Calculated properties

Calculations on O(ads) on Ru(0001) with an existing C2H5 coverage of 4.9 nm⁻² (1.02 nm² cell) with rev-vdW-DF2 (remark: the layer has a lower arrangement that the search missed; the search may have missed a lower arrangement of the layer) yield a shortest bond from adsorbate O to surface Ru of 1.98 Å. With vdW-DF2, we obtain for OH adsorbate on a clean RuO2(110) substrate (coverage 0.85 per nm², intact) a shortest bond from adsorbate O to surface Ru of 1.95 Å.